| Formula | Case | Functional | Remark | Quadrupole coupling C_Q of ⁷¹Ga [MHz] |
|---|---|---|---|---|
| amorphous In-Ga-Zn-O (In:Ga:Zn = 1:4:1) | Ga atom (bonded to 5 O; to 4 O without the defect; 3.96 Å from the defect) at interstitial H (charge -1; as H on metal; nearest metals Ga at 1.6 Å, Zn at 2.4 Å, Ga at 2.8 Å, Zn at 2.9 Å and Ga at 3.0 Å) | HSE06 on r2SCAN geometries | such values missed their lab check; a learned potential made the glass; usually not the lowest form at this charge | -12.5 |